First-principles data

LaOI (P4/nmm), sheet, 2 layers by optB86b-vdW -> mean electron mass 0.65 electron masses
GeNi2Si(100) surface (P2_1), film thickness 4.7 Å by GGA-PBE -> density of states within about 0.2 eV of the Fermi level 0.405 states/eV per atom
GeO6Si2 (C2), neutral point defect V_Ge, 36-atom cell, chemical potentials of the pure elements by GGA-PBEsol -> defect formation energy 12.93 eV
AuIrSn2Zr2(11-20) surface (R3m), film thickness 4.5 Å by GGA-PBE -> ionization potential 4.10 eV
AgCl6Cs2Y (I4/mmm) by GGA-PBEsol -> lattice constant a 7.472 Å, lattice constant c 10.57 Å
Al5As4P(100) surface (I-4), film thickness 13.4 Å by HSE06@PBE -> ionization potential 4.97 eV
N2NbTa(11-20) surface (P-6m2), film thickness 5.9 Å by PET-OMAD-S (machine-learned potential) -> surface energy 2.53 J/m²
LaNi2Si2(100) surface (I4/mmm), film thickness 8.2 Å by GGA-PBEsol (remark: doubtful) -> density of states within about 0.2 eV of the Fermi level 0.708 states/eV per atom
Al2AsInSb2 (I-4m2), neutral point defect Sb_Al, cell size N_atoms = 30 by HSE06@PBE -> calculated widest gap near the Fermi level 0.776 eV, calculated gap between filled and empty levels 0.776 eV
HgMgS4Zn2 (P3m1) by HSE06@PBE -> calculated band gap 2.02 eV
CoIr(10-10) surface (P6_3/mmc), film thickness 6.9 Å by SevenNet-0 (machine-learned potential) (remark: not the ground state) -> surface energy 2.32 J/m²
Bi3SSb3Se8, nanosheet by GGA-PBE -> electron affinity 5.00 eV
zinc-blende scandium(III) nitride by GGA-PBEsol -> lattice constant a 4.839 Å
MoVSeTe3 (P3m1), Sb substituting for Te (site 1 of 3), 1 in 12 by rev-vdW-DF2 -> substitution energy 1.09 eV
Bi2Pb2Te5(010) surface (Cm), film thickness 9.5 Å by GGA-PBE -> electron affinity 4.17 eV
Al2As4GaSc (I4/mmm), point defect O_As (next to 2 Al, 2 Ga and 2 Sc), on 1 of 16 sublattice sites by GGA-PBEsol -> substitution energy -3.26 eV
SnSiGe2 (Pmn21), Ga substituting for Sn, 1 in 8 by PBE+D3(BJ) -> density of states within about 0.4 eV of the Fermi level 0.096 states/eV per atom
GeSi2N4 (Pm), neutral N vacancy (site 5 of 8), 28-atom cell, from the pure elements by PET-OMat-S (machine-learned potential) -> defect formation energy 4.87 eV
RuRh (P4/mmm) by r²SCAN (remark: doubtful) -> energy of mixing from Ru and Rh in the Fm-3m structure -2.815 meV/atom
TiNiSi2, (001) film, about 10 Å thick (on the ordered crystal's own axes), with Zr for the outermost Ti by GGA-PBEsol (remark: doubtful) -> density of states within about 0.2 eV of the Fermi level 0.498 states/eV per atom
GeSi2Sn (P3m1), point defect Al_Si (next to 1 Si and 3 Sn), on 1 of 18 sublattice sites by GGA-PBE (remark: doubtful) -> net spin moment of the cell 0.497 μB, largest spin moment on one atom 0.032 μB
Ba3Ca (P6_3/mmc), neutral point defect V_Ba, 24-atom simulation cell, Ca-rich chemical potentials by PET-OMat-S (machine-learned potential) -> defect formation energy 0.81 eV
N2TiZr(10-10) surface (R-3m), film thickness 4.5 Å by GGA-PBEsol -> work function 3.95 eV
gallium bismide (GaBi) (P4/nmm), (100) surface plane, film thickness 7.0 Å by GGA-PBE -> calculated band gap 0.00 eV